amorphous HfO2 with 6.7×10¹⁴ OH/cm², HfI4 adsorbed on a full inhibitor layer of ethanol (bound by EtOH + OH* → C2H5O* + H2O; 5.9 per nm²), less one molecule per cell,, supercell area of 1.19 nm² by r2SCAN+rVV10 (remark: one patch of a glass that a learned potential made) -> shortest distance from the molecule's I to the surface's Hf 4.04 Å, z(Hf, precursor) − z(top heavy atom, undisturbed layer) 0.0 Å, sum of the Bader net atomic charges over the adsorbed molecule 0.06 e